Simulation summary

Formula & Space group & System & Functional & Remark & Result \\
\hline
ZrPb & #63 & - & r2SCAN+SOC & - & density of electronic states g(E) within roughly 0.2 eV on either side of the Fermi level 0.472 states/eV per atom \\
Hf$_{2}$TaIr & #123 & at the lattice parameters of Hf$_{2}$TaNi & r2SCAN & - & density of electronic states g(E) within roughly 0.2 eV on either side of the Fermi level 0.878 states/eV per atom; Fermi-surface average of v$_{F}$ 3.505 10⁵ m/s; directionally averaged bare plasma frequency 4.629 eV; ω$_{p}$ (basal plane) 5.220 eV; intraband plasma frequency ω$_{p}$ (E ∥ c) 3.129 eV; orientation-averaged ρλ product 9.288 10⁻¹⁶ Ω m² \\
La3SnC & I4mm & - & SG4 & - & density of electronic states g(E) within roughly 0.2 eV on either side of the Fermi level 0.755 states/eV per atom \\
AlZr$_{4}$InC$_{2}$ & #187 & at the lattice parameters of MgZr$_{4}$InC$_{2}$ & HSE06 & - & density of electronic states g(E) within roughly 0.2 eV on either side of the Fermi level 0.226 states/eV per atom \\
Co$_{2}$NiAl & #123 & at 3 gigapascals & BEEF-vdW & - & density of electronic states g(E) within roughly 0.2 eV on either side of the Fermi level 1.166 states/eV per atom; Fermi-surface average of v$_{F}$ 1.833 10⁵ m/s; spin polarization near E$_{F}$ -79.06 %; highest spin magnetic moment among all atomic sites 1.397 Bohr magnetons \\
SrPdP & #109 & uniaxial strain ε = -1% along [100] & LDA & - & density of electronic states g(E) within roughly 0.2 eV on either side of the Fermi level 0.408 states/eV per atom; elastic strain energy 0.630 meV/atom; tension-positive uniaxial stress -0.984 GPa \\
Mn$_{3}$FeAl$_{4}$ & #123 & +3% biaxial strain parallel to (110), zero out-of-plane strain & LDA & - & density of electronic states g(E) within roughly 0.2 eV on either side of the Fermi level 0.865 states/eV per atom; spin polarization near E$_{F}$ -32.59 %; highest spin magnetic moment among all atomic sites 2.018 Bohr magnetons \\
TlCoCl3 & P63/mmc & - & PBEsol+SOC & - & density of electronic states g(E) within roughly 0.2 eV on either side of the Fermi level 0.865 states/eV per atom; highest spin magnetic moment among all atomic sites 2.397 Bohr magnetons; maximum magnitude of the site-projected orbital moment 0.225 Bohr magnetons \\
HfNb & #11 & - & HSEsol & - & density of electronic states g(E) within roughly 0.2 eV on either side of the Fermi level 1.060 states/eV per atom; Fermi-surface average of v$_{F}$ 3.303 10⁵ m/s \\
HfNiSi$_{4}$ & #166 & at the lattice parameters of TiNiSi$_{4}$ & HSE06 & doubtful: the average over energy may be far from the value at the Fermi level itself, and can even change the other way & density of electronic states g(E) within roughly 0.2 eV on either side of the Fermi level 0.215 states/eV per atom \\
WV2C3 & Amm2 & - & WC & - & density of electronic states g(E) within roughly 0.2 eV on either side of the Fermi level 0.769 states/eV per atom; spin polarization near E$_{F}$ -3.04 %; highest spin magnetic moment among all atomic sites 0.294 Bohr magnetons \\
CaLuTeSe & #160 & - & HSE03 & - & density of electronic states g(E) within roughly 0.2 eV on either side of the Fermi level 0.352 states/eV per atom; Fermi-surface average of v$_{F}$ 6.333 10⁵ m/s \\